HfTaFe4 in P-3m1, neutral V_Fe center (site 3 of 3), 36-atom cell by DFT (PBEsol) (remark: doubtful) → density of states within about 0.4 eV of the Fermi level 1.198 states/eV per atom, spin polarisation near the Fermi level -8.83 %, net spin moment of the cell 20.08 μB, largest spin moment on one atom 1.399 μB
Ta2TiPt2Se10 in P1, neutral Se interstitial, 30-atom cell by r²SCAN+D3(BJ) → density of states within about 0.4 eV of the Fermi level 0.304 states/eV per atom
gamma TiAl, Mo_Al center, 1 in 16 by r²SCAN+rVV10 → density of states within about 0.4 eV of the Fermi level 0.797 states/eV per atom
MgRuNiGa in F-43m, neutral Mg_Ga center, 32-atom cell by vdW-DF-cx → density of states within about 0.4 eV of the Fermi level 0.514 states/eV per atom
orthorhombic SrCuO2, Pd_Cu center, 1 in 8 by DFT (PBEsol) → density of states within about 0.4 eV of the Fermi level 0.183 states/eV per atom
K2VFCl4 in P4/mmm by SOGGA → density of states within about 0.4 eV of the Fermi level 0.418 states/eV per atom, spin polarisation near the Fermi level 100 %, largest spin moment on one atom 1.832 μB
Pd2SbTe3 in P-3, Nb_Sb center, 1 in 6 by HSE12 → density of states within about 0.4 eV of the Fermi level 0.335 states/eV per atom
C15 ZrMo2 in Fd-3m, Sc substituting for Zr, 1 in 8 by OFR2 → density of states within about 0.4 eV of the Fermi level 0.672 states/eV per atom
BaPt3 in C2/m, Ca substituting for Ba (20-fold site), 1 in 9 by HSE12s → density of states within about 0.4 eV of the Fermi level 0.445 states/eV per atom
Mg8Ag2In in Imm2 by HISS → density of states within about 0.4 eV of the Fermi level 0.277 states/eV per atom
Rh2PdSi2 in P4/mbm, neutral C_i center, 30-atom cell by DFT (PBEsol) → density of states within about 0.4 eV of the Fermi level 0.329 states/eV per atom
Zr5Ga2Sb in Fmmm, Ge_Sb center, 1 in 4 by hybrid DFT (HSE06) → density of states within about 0.4 eV of the Fermi level 0.835 states/eV per atom
rock-salt AmP by DFT (PBEsol) → density of states within about 0.4 eV of the Fermi level 2.041 states/eV per atom, spin polarisation near the Fermi level 96.35 %, largest spin moment on one atom 5.739 μB
PdCoO2 delafossite, Rh_Pd center, 14.3% Rh by HISS → density of states within about 0.4 eV of the Fermi level 0.072 states/eV per atom
In2SnBi2 in C2/m, Cd_In center (2-fold site), 1 in 12 by BEEF-vdW (remark: doubtful) → density of states within about 0.4 eV of the Fermi level 0.453 states/eV per atom
ScRuPtSn in I-4m2, neutral Sc-on-Sn antisite, 32-atom cell by rev-vdW-DF2 → density of states within about 0.4 eV of the Fermi level 0.329 states/eV per atom
YAg7Al5 in C2, Si substituting for Al (next to 6 Ag and 4 Al), 1 in 10 by AM05 → density of states within about 0.4 eV of the Fermi level 0.295 states/eV per atom
In4AlN2As3 in Cm, Cd_In center (next to 4 As), 1 in 12 by GAM → density of states within about 0.4 eV of the Fermi level 0.165 states/eV per atom
V4MoPt5 in P4/mmm by DFT (PBEsol) → density of states within about 0.4 eV of the Fermi level 0.811 states/eV per atom
WRu3Ge4 in R3 by hybrid DFT (HSE06) → density of states within about 0.4 eV of the Fermi level 0.414 states/eV per atom
ZnCd3Ge2Pb2As8 in C2 by AM05 → density of states within about 0.4 eV of the Fermi level 0.222 states/eV per atom
MoCr4Pt in F-43m, Mn substituting for Cr, 1 in 16 by hybrid DFT (HSE06) (remark: doubtful: the cell isn't fully relaxed) → density of states within about 0.4 eV of the Fermi level 0.668 states/eV per atom
Ba7Bi3O2 in I4/mmm, neutral O vacancy, 24-atom cell by hybrid DFT (HSE06) → density of states within about 0.4 eV of the Fermi level 0.539 states/eV per atom
Mg14CrGa in P-6m2 by DFT (LDA) → density of states within about 0.4 eV of the Fermi level 0.360 states/eV per atom, spin polarisation near the Fermi level -7.68 %, largest spin moment on one atom 4.302 μB
Nb3Si2 in P4/mbm by GAM → density of states within about 0.4 eV of the Fermi level 0.604 states/eV per atom
YFe2GeP in I4mm by LDA+SOC → density of states within about 0.4 eV of the Fermi level 0.665 states/eV per atom
AlB2 in P6/mmm by r²SCAN+SOC → density of states within about 0.4 eV of the Fermi level 0.100 states/eV per atom
ω-WB2, Y_W center, 25% Y by r²SCAN+SOC → density of states within about 0.4 eV of the Fermi level 0.251 states/eV per atom
2H-NbS2 by rVV10 → density of states within about 0.4 eV of the Fermi level 0.731 states/eV per atom
AuGeAs2 in I-42d, Cu_Au center, 1 in 8 by DFT (PBEsol) → density of states within about 0.4 eV of the Fermi level 0.411 states/eV per atom
ScIr2In in Fm-3m, neutral V_In center, 32-atom cell by r²SCAN+SOC (remark: doubtful: the average over energy may be far from the value at the Fermi level itself, and can even change the other way) → density of states within about 0.4 eV of the Fermi level 0.285 states/eV per atom
CaIrFeGe2 in I-4m2, Ba_Ca center, 1 in 5 by DFT (PBEsol) (remark: doubtful) → density of states within about 0.4 eV of the Fermi level 0.685 states/eV per atom, spin polarisation near the Fermi level -29.04 %, net spin moment of the cell 2.868 μB, largest spin moment on one atom 1.020 μB